Computed values

formula	space group	system	theory	result	measured
CoNi₃Si₂	P3̄m1, trigonal	-	WC	D(E) averaged from about 0.2 eV below to about 0.2 eV above E_F 0.559 states/eV per atom	-
spinel CuCrTiS₄	Imma, orthorhombic	+0.5% biaxial strain in the (100) plane	MACE-MPA-0 (machine-learned potential)	ΔE vs. the undeformed cell 0.457 meV per atom; average in-plane stress (σ_xx + σ_yy)/2 (tensile > 0) 0.823 GPa	-
rock-salt potassium fluoride	-	-	GW (G₀W₀@PBE)	calculated minimum direct band gap 10.27 eV	band gap 10.9 eV
GaAlSb₂	P4̄m2, tetragonal	-	PW91	calculated energy band gap 0.3 eV	-